Computed values

monoclinic hafnium dioxide, N interstitial defect, net spin 0 μB at charge +1 and 1 μB at charge 0, in a metastable form at charge +1 | HISS + one-dimensional multiphonon theory with HSE06 coupling (remark: a lower electronic state was found; one vibration describes it poorly; from an extrapolated curve; other routes probably dominate; such values missed their lab check badly, and real capture can be far faster) | direct multiphonon capture cross-section at 300 K (electron capture at charge +1): 1.8e-19 cm²
4H-SiC (P63mc), interstitial Mo, net spin 2 μB at charge +2 and 1 μB at charge +1 | HISS + one-dimensional multiphonon theory with HSE06 coupling (remark: the spin is unsure; the carrier changes its orbital on the way; from an extrapolated curve; such values missed their lab check badly, and real capture can be far faster) | direct multiphonon capture cross-section at 300 K (hole capture at charge +1): 2.9e-21 cm²
beta-trisilicon tetranitride (P6$_{3}$/m, no. 176), Si-site Y, net spin 2 μB at charge +1 and 1 μB at charge 0 | HSE06 + one-dimensional multiphonon theory (remark: it has rearranged away from the named sites; such values missed their lab check badly, and real capture can be far faster) | direct multiphonon capture cross-section at 300 K (hole capture at charge 0): 3e-16 cm² | direct multiphonon capture cross-section at 150 K (hole capture at charge 0): 3.9e-16 cm² | direct multiphonon capture cross-section at 450 K (hole capture at charge 0): 2.6e-16 cm² | direct multiphonon capture coefficient at 300 K (hole capture at charge 0): 3.4e-09 cm³/s | activation energy of the capture cross-section near 300 K (hole capture at charge 0): -0.01 eV